Computed values

## RbLiBeF$_{4}$ (space group P6$_{3}$, hexagonal)
G₀W₀@r²SCAN, before the exciton results
theoretical fundamental gap from G0W0 without electron–hole interaction: 12.07 eV

## Ba$_{3}$Ge$_{2}$O$_{4}$Te$_{3}$ (space group R3m, rhombohedral)
G₀W₀@r²SCAN, before the exciton results
theoretical fundamental gap from G0W0 without electron–hole interaction: 3.09 eV

## Sc$_{3}$SBr$_{7}$ (space group P3m1, trigonal)
G₀W₀@r²SCAN, before the exciton results
theoretical fundamental gap from G0W0 without electron–hole interaction: 4.76 eV

## KNH2 (space group P21/m)
G₀W₀@r²SCAN, before the exciton results
theoretical fundamental gap from G0W0 without electron–hole interaction: 5.04 eV